DFT results

Co(0001) (clean surface), surface Co atom (bonded to 9 Co, and to O of the adsorbate; 0.1 Å above the adsorbate-free surface's top heavy atom; one of 2 alike) beside the adsorbed product of the step H2O → OH* + H* (H2O dissociates at a bond to H), 1.19 nm⁻² coverage
functional: RPBE ΔSCF on r2SCAN+rVV10 geometries
remark: its calibration, in a metal, may not carry over; the product may have lower forms; about the mean of a spin-split line
binding energy of the Co 2p3/2 photoemission line (zero at the Fermi level, calibrated using one measured line): 778.15 eV

Ir(111), with a quarter layer of O in fcc hollows (2×2), Co atom (bonded to 7 C, and to Ir of the surface) of intact adsorbed CoCp(CO)2, coverage 0.98 per nm²
functional: r2SCAN ΔSCF on r2SCAN+rVV10 geometries
remark: its lab check passed, but had no case like this; its calibration, in a metal, may not carry over; at best metastable, as a reacted form is lower; a bond of the surface opens; less sure for a transition metal in a compound
binding energy of the Co 2p3/2 photoemission line (zero at the Fermi level, calibrated using one measured line): 778.95 eV

bare CoSi2(111), ending in a Si-Co-Si trilayer, surface Co atom (bonded to 7 Si, and to Hf of the adsorbate; 0.6 Å below the adsorbate-free surface's top heavy atom; one of 3 alike) beside reacted HfI4 (split into HfI3 (on Co and Si) and I (on Co and Si)), coverage 0.91 per nm²
functional: PBEsol ΔSCF on r2SCAN+rVV10 geometries
remark: its lab check passed, but had no case like this; its calibration, in a metal, may not carry over; other products may be lower
binding energy of the Co 2p3/2 photoemission line (zero at the Fermi level, calibrated using one measured line): 778.49 eV

hydroxylated α-Al2O3(0001), with 15.3 bridging OH per nm², Co atom (in C5H5Co; bonded to 5 C, and to 3 O of the surface) of the adsorbed product of the step O-H* + CoCp2 → O-Co(C5H5)* + CpH, coverage 0.73 per nm²
functional: PBEsol ΔSCF on r2SCAN+rVV10 geometries
remark: its lab check passed, but had no case like this; the program warned about the relaxation's electronic state; its calibration, in a metal, may not carry over; the product may have lower forms; less sure, as electrons probably drifted into a level that the hole pulls down; about the mean of a spin-split line; functionals disagree widely; less sure for a transition metal in a compound
binding energy E<sub>b</sub> of the cobalt 2p3/2 level with respect to the vacuum level of the surface without adsorbates (calibrated to one measured line): 783.56 eV